Crystal & Space group & System & Functional & Remark & Result \\
\hline
NaCl (table salt) & Fm3̄m & cleavage along the (100) plane, cleaved between atomic layers 2.80 Å apart, each surface terminated by both Na and Cl & r²SCAN & on a k-mesh that may miss the band edges & calculated bandgap at a rigid opening displacement of 0.15 Å 5.97 eV; calculated bandgap at a rigid opening displacement of 0.3 Å 5.92 eV; calculated bandgap at a rigid opening displacement of 0.45 Å 5.87 eV; calculated bandgap at a rigid opening displacement of 0.6 Å 5.82 eV; calculated bandgap at a rigid opening displacement of 0.8 Å 5.74 eV; calculated bandgap at a rigid opening displacement of 1.05 Å 5.65 eV \\
Co(CH3C(O)CHC(CH2)O)(acac) adsorbed on Co(0001) & - & acac: acetylacetonate & optB88-vdW//rev-vdW-DF2 & the same calculation in rev-vdW-DF2 missed its lab check & ΔEf [Co(s), CH₄(g), H₂O(g), H₂(g) reference] 8.65 eV \\
beta-silicon nitride & - & Fe_{Si} defect, charge -2, spin 2, about Cs symmetry, nucleus: Si with 4 N at 1.65 to 1.75 Å, 2.99 Å from the atom with the most spin & PBEsol on HSE06 geometries & - & spin density integrated over the atom's Voronoi cell 0.012 electrons \\
Zr-doped polar orthorhombic (Pca2_1) HfO₂ with Zr on 25% of cation sites, the dopants filling adjacent cation planes normal to the polar phase's c axis in turn & - & zero stress, Hf₂₄Zr₈O₆₄ supercell, homogeneous switching via Pbcm with O atoms crossing the cation planes & r2SCAN+rVV10 & - & mean anion displacement relative to the cations 0.691 Å; effective charge per anion over the polarisation reversal path -2.04 e \\
amorphous In-Ga-Zn-O (In:Ga:Zn = 5:1:3) & - & In atom (bonded to 5 O; 3.64 Å from the defect) at an O vacancy holding two H (charge +2; as one H on metal and a hydroxyl; the missing O was bonded to 3 In and 1 Ga; nearest metals Ga at 1.8 Å, In at 2.3 Å, In at 2.3 Å, In at 2.3 Å and In at 3.5 Å) & HSE06 on r2SCAN geometries & such values missed their lab check, which had only other elements; a learned potential made the glass & C_Q(¹¹⁵In) 149 MHz \\
low-density amorphous structure of InGaZnO₄ at 5.53 grams per cubic centimetre & - & O atom (bonded to 1 In, 1 Ga and 1 Zn; 3.57 Å from the defect) at an O vacancy holding two H (charge 0; as two H on metals; the missing O was bonded to 2 In and 2 Zn; nearest metals In at 2.0 Å, Zn at 2.2 Å, In at 2.3 Å, Zn at 2.5 Å and Zn at 3.5 Å) & r²SCAN & not checked against measurements; a learned potential made the glass; with the core hole its sign may differ & initial-state O 1s core-level binding energy shift relative to the O average in the defect-free film -0.43 eV; initial-state oxygen 1s core-electron binding energy minus that of the same atom without the defect -0.03 eV \\
CH2CCHC(CH2)OH adsorbed on Si-terminated PtSi(011) (axes b < a < c) & - & - & detailed balance with unit sticking on rev-vdW-DF2 & this method missed its lab check on binding energies & log10 of the thermal desorption rate constant k_des in s⁻¹ at 200 °C -12.5; log10 of the thermal desorption rate constant k_des in s⁻¹ at 300 °C -7.1; log10 of the thermal desorption rate constant k_des in s⁻¹ at 400 °C -3.3 \\
pair of neutral Ti and Sn atoms in vacuum & - & spin-polarized (unrestricted), lowest state found & scalar-relativistic r2SCAN & - & Nα − Nβ at R = 0.6 Å 2; Nα − Nβ at R = 0.7 Å 2; Nα − Nβ at R = 0.8 Å 2; Nα − Nβ at R = 0.9 Å 2; Nα − Nβ at R = 1 Å 2; Nα − Nβ at R = 1.1 Å 2 \\
hydrogenated amorphous silicon, with 10% H (modelled as H12Si108) & - & reaction Si-H + H2O → Si-OH + H2 of one molecule with one Si-H bond, at one 1.5 Å bond picked for a low product, with the attacked Si bonded to 1 H and 3 Si, and the leaving H to 1 Si & PBE0-D3(BJ) on r2SCAN+rVV10 geometries & not checked against measurements; a learned potential made the glass; some cells of the glass have a lower form & E(pre-reaction complex) − E(empty glass) − E(free molecule) -0.13 eV \\
AlN (wurtzite), Ca content 16.7% and Ti content 16.7% of cation sites & - & unstressed, disorder represented by a single Al₃₂Ca₈Ti₈N₄₈ quasirandom cell & r2SCAN+rVV10 & - & ECN(Al) 3.9; average bond length lav of Al 1.903 Å; ECN(Ca) 4.0; average bond length lav of Ca 2.273 Å; ECN(Ti) 3.8; average bond length lav of Ti 1.924 Å \\
amorphous In-Ga-Zn-O (In:Ga:Zn = 3:1:1) & - & Zn atom (bonded to 5 O; 3.04 Å from the defect) at an O vacancy (charge +2; the missing O was bonded to 2 In and 2 Zn; nearest metals In at 2.2 Å, In at 2.3 Å, Zn at 2.4 Å, Zn at 2.8 Å and Zn at 3.0 Å) & LAK on r2SCAN geometries & such values missed their lab check; a learned potential made the glass & ⁶⁷Zn quadrupolar coupling constant C_Q -23.9 MHz \\
SiHCl₃ adsorbate on a fluorinated m-ZrO₂(1̄11) slab, 18.0 F atoms/nm² & - & adsorbed as the whole molecule, 0.75 per square nanometre & r2SCAN+rVV10 & the surface is metastable, as it has a lower form & adsorbate charge state from Bader charge analysis (net charge, electron gain negative) 0.04 e; adsorption-induced vacuum level shift -0.12 eV \\
amorphous Al₂O₃ surface bearing 7.2 OH groups per nm² & - & reaction CF3COOH → O2CCF3* + H*, supercell area 1.11 nm², p_gas = 10 Pa & transition-state theory on rev-vdW-DF2//r2SCAN+rVV10 & this method missed its lab check on sticking probabilities; one patch of a glass that a learned potential made; other bonds change too; the slab has a lower form; with estimated vibrations & log10[k(250 °C)/s⁻¹] for the adsorbed precursor state reacting 11.6 \\
clean surface of amorphous HfO₂ & - & reaction Hf(CF3COO)3* + CF3COOH(g) → Hf(CF3COO)4* + H* (on O) at a top Hf atom (originally bonded to 5 O), 1.19 nm² surface cell & RPBE//r2SCAN+rVV10 & not checked against measurements; a state may be metastable; crowded by its periodic images; one patch of a glass that a learned potential made & ΔE_rxn for the ligand-uptake step -0.76 eV \\
H-covered Si(001)-2×1, strained by +1.5% in its plane & - & reaction GeH4(g) + H* → GeH3* + H2(g) (exchange with a surface group; the molecule's Ge atom gives one of its own H atoms to the leaving group, and takes the surface's) at a surface Si atom, 2.44 nm² surface cell & rev-vdW-DF2//r2SCAN+rVV10 & not checked against measurements & adsorption energy of the reactant before it reacts (negative values mean binding) -0.21 eV; E(separated products) − E(separated reactants) -0.34 eV; E_rxn with the gaseous product still adsorbed, relative to the separated reactants -0.38 eV; product desorption energy 0.04 eV \\
amorphous In-Ga-Zn-O (In:Ga:Zn = 2:1:3) & - & Ga atom (bonded to 5 O; 3.15 Å from the defect) at an O vacancy holding two H (charge +2; as one H on metal and a hydroxyl; the missing O was bonded to 1 In and 3 Zn; nearest metals Zn at 1.7 Å, Zn at 2.2 Å, Zn at 2.2 Å, In at 2.5 Å and Zn at 3.0 Å) & LAK on r2SCAN geometries & such values missed their lab check; a learned potential made the glass & nuclear quadrupole coupling constant C_Q of ⁷¹Ga 7.6 MHz \\